Calculated properties

We ran rVV10 on Ti₂CCl₂ (space group P-3m1, no. 164) (remark: without LO-TO splitting) and found that its highest-frequency Γ mode without LO–TO splitting is 583 cm^-1.

We ran DFT (r2SCAN) on Ga₂PAs (space group Pmn2₁, no. 31) (ε_biax = -2% in the (001) plane) (remark: without LO-TO splitting) and found that its highest-frequency Γ mode without LO–TO splitting is 383 cm^-1.

We ran DFT-PBE on Al₅PAs₄ (space group I-4, no. 82) (under biaxial strain of -4.5% in the (001) plane, other dimensions fixed) (remark: without LO-TO splitting) and found that its highest-frequency Γ mode without LO–TO splitting is 454 cm^-1.

We ran DFT (r2SCAN) on Cu₂ScGaO₄ (space group P-3m1, no. 164) (remark: without LO-TO splitting) and found that its highest-frequency Γ mode without LO–TO splitting is 753 cm^-1.

We ran PET-OMat-S (machine-learned potential) on Zr₃Ge₃N₈ (space group R3, no. 146) (remark: without LO-TO splitting) and found that its highest-frequency Γ mode without LO–TO splitting is 790 cm^-1.

When GaAl2As3 (space group P3m1) is calculated with WC (remark: without LO-TO splitting), the highest-frequency Γ mode without LO–TO splitting is 371 cm^-1.

We ran DFT-PBE on MgCd₂SSe₂ (space group Imm2, no. 44) (ε_biax = -3.6% in the (001) plane) (remark: without LO-TO splitting) and found that its highest-frequency Γ mode without LO–TO splitting is 324 cm^-1.

When Al₂AsN (space group P4/mmm, no. 123) (ε = -4.5% along [100], all other strain components zero) is calculated with DFT (r2SCAN) (remark: without LO-TO splitting), the highest-frequency Γ mode without LO–TO splitting is 501 cm^-1.

When FeSi-type ruthenium monosilicide (space group P2₁3, no. 198) is calculated with DFT (LDA) (remark: without LO-TO splitting), the highest-frequency Γ mode without LO–TO splitting is 451 cm^-1.

When InBP2 (space group P-4m2) is calculated with PET-OMat-S (machine-learned potential) (remark: without LO-TO splitting), the highest-frequency Γ mode without LO–TO splitting is 618 cm^-1.

We ran PET-OMat-S (machine-learned potential) on MoRuSe2Te2 (space group P2/m) (remark: without LO-TO splitting) and found that its highest-frequency Γ mode without LO–TO splitting is 236 cm^-1.

When Ta3SbO10 (space group P4mm) is calculated with PET-OMat-S (machine-learned potential) (remark: without LO-TO splitting), the highest-frequency Γ mode without LO–TO splitting is 1004 cm^-1.

When HgZnS2 (space group P63mc) (+2.4% uniaxial strain along [11-20]) is calculated with WC (remark: without LO-TO splitting), the highest-frequency Γ mode without LO–TO splitting is 336 cm^-1.

We ran DFT-PBE on a free-standing 2D crystal of SnSb₂S₂Te₂ (+1% in-plane biaxial strain) (remark: without LO-TO splitting) and found that its highest-frequency Γ mode without LO–TO splitting is 228 cm^-1.

When Li2BiNbO6 (space group R3) is calculated with DFT-PBE (remark: without LO-TO splitting), the highest-frequency Γ mode without LO–TO splitting is 716 cm^-1.

When TaW (space group Cmmm) (-1.5% uniaxial strain along [100]) is calculated with DFT-PBEsol (remark: without LO-TO splitting), the highest-frequency Γ mode without LO–TO splitting is 203 cm^-1.

We ran PET-OMat-S (machine-learned potential) on SnSi₂C₃ (space group Cm, no. 8) (remark: without LO-TO splitting) and found that its highest-frequency Γ mode without LO–TO splitting is 856 cm^-1.

We ran MACE-MPA-0 (machine-learned potential) on Na₃AlCSe (space group Ima2, no. 46) (remark: without LO-TO splitting) and found that its highest-frequency Γ mode without LO–TO splitting is 623 cm^-1.

We ran PBE+D3(BJ) on Sb₂Se₂Te (space group R-3m, no. 166) (remark: without LO-TO splitting) and found that its highest-frequency Γ mode without LO–TO splitting is 193 cm^-1.

We ran DFT-PBE on Li2AgSb (space group Cmcm) (remark: without LO-TO splitting) and found that its highest-frequency Γ mode without LO–TO splitting is 355 cm^-1.

We ran DFT-PBEsol on InPO4 (space group I41/amd) (remark: without LO-TO splitting) and found that its highest-frequency Γ mode without LO–TO splitting is 1026 cm^-1.

We ran DFT-PBE on ScInAl₂N₄ (space group P3m1, no. 156) (remark: without LO-TO splitting) and found that its highest-frequency Γ mode without LO–TO splitting is 770 cm^-1.

When InGa₂As₂Sb (space group I-4m2, no. 119) (shear strain of +3.6% between the [110] and [001] directions) is calculated with PET-OMat-S (machine-learned potential) (remark: without LO-TO splitting), the highest-frequency Γ mode without LO–TO splitting is 227 cm^-1.

We ran PET-OMat-S (machine-learned potential) on cubic barium tin oxide (space group Pm-3m, no. 221) ([110] axis strained uniaxially by +1.5%) (remark: without LO-TO splitting) and found that its highest-frequency Γ mode without LO–TO splitting is 575 cm^-1. Experimentally, BaSnO3 (cubic perovskite, Pm-3m) has a highest zone-centre phonon of 723 cm⁻¹ (single crystal, LO3 mode, flux-grown, far-IR spectroscopy).